Computed values

Q: What does DFT (LDA) give for a Sn substitutional on Sb (SnSb) in Ba2Au4Ga3Sb [P-4m2] (site fraction 1/4)?
A: The average DOS within approximately ±0.4 eV of the Fermi level is 0.488 states/eV per atom.

Task: estimate the DFT (r2SCAN) result for ZrNb3N4 [P-6m2].
Answer: enthalpy of formation -1.44 eV/atom

Q: What does v2-sregTM give for TiIrAl3 [Pm-3m]?
A: The average DOS within approximately ±0.4 eV of the Fermi level is 0.744 states/eV per atom, the degree of spin polarisation around EF is 31.64 % and the maximum local spin moment is 0.589 Bohr magnetons.

Q: What does hybrid DFT (HSE06) give for the (100) surface of InGa3N4 [I-42m] (9.3 Å film)?
A: The E_vac − E_CBM is 3.24 eV.

Task: estimate the PET-OMAD-S+D3(BJ) (machine-learned potential) result for Ti2PdS6 [P-1] (remark: without LO-TO splitting).
Answer: highest-frequency Γ mode without LO–TO splitting 438 1/cm

Q: What does HISS give for the (10-10) surface of WTiC2 [P31m] (film thickness 14.8 Å)?
A: The work function Φ is 5.13 eV.

Task: estimate the mTASK result for a free-standing 2D crystal of BiTeSe4 [P2/m] (4 layers thick).
Answer: work function Φ 5.73 eV

Q: What does hybrid DFT (HSE06) give for the (10-11) surface of CaZn2Bi2 [P-3m1] (film thickness 3.5 Å)?
A: The computed band gap is 0.96 eV.

Task: estimate the PET-OMat-S (machine-learned potential) result for TiTa6W5 [Immm] (remark: without LO-TO splitting).
Answer: highest-frequency Γ mode without LO–TO splitting 232 1/cm

Task: estimate the PET-MAD-S 1.6 (machine-learned potential) result for Tl2Cu2ZrS4 [C2/m].
Answer: lowest q = 0 optical phonon frequency ν_opt (minus sign if imaginary) 27.23 1/cm

Task: estimate the hybrid DFT (HSE06) result for a Ge substitutional on Al (GeAl) in Cu2ZnAlSe4 [I-42m] (site fraction 1/4).
Answer: energy of substitution 1.06 eV

Task: estimate the DFT (r2SCAN) result for the (100) surface of CaPt2Ga2 [I4/mmm] (6.1 Å film).
Answer: surface energy 1.06 J m⁻²

Q: What does hybrid DFT (HSE06) give for the (110) surface of HfNbN2 [Pbcm] (film thickness 8.0 Å)?
A: The average DOS within approximately ±0.2 eV of the Fermi level is 0.342 states/eV per atom.

Q: What does r²SCAN+rVV10 give for KGeVCl6 [P312]?
A: The net magnetic moment μ is 0.22 μ_B/atom.

Task: estimate the r²SCAN+D3(BJ) result for the (11-20) surface of MgScCu2Ga2 [P-3m1] (film thickness 8.5 Å).
Answer: surface energy 1.75 J m⁻²

Task: estimate the DFT (r2SCAN) result for RbClF [I4/mmm].
Answer: atomic volume 24.7 A^3/atom